DFT results

Formula	System	Theory	Remark	Result
the reaction CH3CH(CH3)OH* → CH3CH(CH3)O* + H* on Rh(111) precovered with 1.9 acac per nm²	1.57 nm² cell, acac: acetylacetonate	RPBE//rev-vdW-DF2	the barrier may be too high, as the path starts above the reactants' lowest state; the reactant is unbound in this method, so this means little	reaction barrier measured from the adsorbed reactant 1.22 eV
reaction Ru(C2H5)Cp(CO)2* → Ru(C2H4)Cp(CO)2* + H* on Ru(10-15) precovered with 11.8 H per nm²	slab cell with a surface area of 1.69 nm²	r2SCAN+rVV10//rev-vdW-DF2	the same calculation in rev-vdW-DF2 missed its lab check on clean surfaces' barriers; the barrier may be too high, as the path starts above the reactants' lowest state	reaction barrier measured from the adsorbed reactant 1.35 eV; transition-state level on the energy profile, with the gas-phase reactant as zero -1.24 eV